Calculated properties

Formula; Space group; Case; Theory; Remark; Result
MgHgSe₂; Cm; point defect Va_Hg⁰, 36-atom supercell under +2% (101̄0) biaxial strain ({211} of the parent cubic lattice); DFT (LDA); -; "mean radial displacement of the defect's first coordination shell (positive outward) -0.235 Å; largest host-atom relaxation distance 0.319 Å"
HfZrSi2O8; I-4m2; neutral Zr-on-Si antisite (site 1 of 2), 36-atom cell; DFT-PBE; -; "mean radial displacement of the defect's first coordination shell (positive outward) 0.243 Å; largest host-atom relaxation distance 0.267 Å"
ZrN; P63/mmc; neutral Zr vacancy, 36-atom cell; DFT (LDA); -; "mean radial displacement of the defect's first coordination shell (positive outward) 0.105 Å; largest host-atom relaxation distance 0.108 Å"
LaMnSi₂; Cmcm; point defect Va_Si⁰ (3-fold site), calculated in a cell of 32 atoms; DFT-PBEsol; -; "mean radial displacement of the defect's first coordination shell (positive outward) 0.029 Å; largest host-atom relaxation distance 0.132 Å"
FeNi₂O₄; I4₁/amd; point defect Ni_Fe⁰, calculated in a cell of 28 atoms; DFT-PBE; doubtful: the cells may be in different spin or electronic states, so their differences needn't come from the stated change; "mean radial displacement of the defect's first coordination shell (positive outward) 0.076 Å; largest host-atom relaxation distance 0.076 Å"
Hf₄CN₃; Pm3̄m; point defect Va_Hf⁰ (next to 2 C and 4 N), calculated in a cell of 32 atoms; DFT-r2SCAN; -; "mean radial displacement of the defect's first coordination shell (positive outward) 0.078 Å; largest host-atom relaxation distance 0.081 Å"
Sn₃GeSi₂N₈; Pm; point defect Sn_Si⁰ (site 2 of 2), calculated in a cell of 28 atoms; DFT-PBEsol; -; "mean radial displacement of the defect's first coordination shell (positive outward) 0.224 Å; largest host-atom relaxation distance 0.314 Å"
GeSi₄; C2/m; point defect Va_Si⁰ (site 2 of 4), calculated in a cell of 30 atoms; DFT-PBE; -; "mean radial displacement of the defect's first coordination shell (positive outward) -0.196 Å; largest host-atom relaxation distance 0.278 Å"
orthorhombic tridymite (silica); C222₁; point defect Va_O⁰ (site 2 of 3), calculated in a cell of 36 atoms; DFT-PBEsol; -; mean radial displacement of the defect's first coordination shell (positive outward) -0.473 Å
TaMoC2; P-6m2; neutral Ta vacancy, 36-atom cell; DFT-PBEsol; -; "mean radial displacement of the defect's first coordination shell (positive outward) 0.104 Å; largest host-atom relaxation distance 0.124 Å"
PtTe; R3̄m; point defect Va_Te⁰, calculated in a cell of 28 atoms; r2SCAN+rVV10; -; "mean radial displacement of the defect's first coordination shell (positive outward) -0.005 Å; largest host-atom relaxation distance 0.257 Å"
NbSi₂C₃; P3m1; point defect Si_Nb⁰, calculated in a cell of 24 atoms; DFT-PBEsol; -; "mean radial displacement of the defect's first coordination shell (positive outward) -0.155 Å; largest host-atom relaxation distance 0.205 Å"